C2SbSc4Sn (space group P-6m2, No. 187) by r2SCAN → formation energy per atom -0.83 eV atom⁻¹
Ba2HgO3 (space group R-3m, No. 166) by r2SCAN → energy separation ΔE to the next valence band 0.00 eV
AsGe2Te3 (space group Immm, No. 71) by r2SCAN+rVV10 → CIELAB lightness 94, a* value 0.00, colour coordinate b* 0.00, CIELAB chroma 0.00
C24H16N2 (space group Cm) by r2SCAN+rVV10 shifted to the HSE06 gap → long-wavelength limit of the optical refractive index n_∞ 1.95, optical permittivity ε_opt 3.82, 589 nm refractive index 2.05, double refraction at long wavelengths 0.460, birefringence Δn at 589 nm 0.536, Abbe number (ν_d) 12
Al2K2O7Sb2 (space group P-3m1, No. 164), Mössbauer hyperfine parameters of 121Sb by r2SCAN → δ_IS (Sb, rel. to InSb) -0.93 mm/s, quadrupole coupling eQV_zz at the Sb site 15.17 mm/s, electric field gradient V_zz at Sb -34.6 ×10²¹ V/m², asymmetry parameter of the electric field gradient at Sb 0.00
NiRh2Sn (space group I4/mmm, No. 139) by r2SCAN → log-log slope of magnetic moment versus volume 0.96, bulk modulus under hydrostatic loading 204 GPa
Cl4F2K2V (space group C2/m, No. 12) by r2SCAN+U+rVV10 → electric field gradient V_zz at K 0.55 ×10²¹ V/m², asymmetry parameter of the electric field gradient at K 0.11, unsigned quadrupole coupling constant (QCC) of K 0.799 MHz, maximum potassium nuclear quadrupole resonance (NQR) frequency 0.400 MHz, electric field gradient V_zz at V 0.181 ×10²¹ V/m², asymmetry parameter of the electric field gradient at V 0.97
Ag2Ca2Y (space group P4/mbm, No. 127) by r2SCAN → 3d-projected local density of states at the Fermi level per eV per calcium atom 0.32, 4d-projected local density of states at the Fermi level per eV per yttrium atom 1.06, 4d-projected local density of states at the Fermi level per eV per silver atom 0.025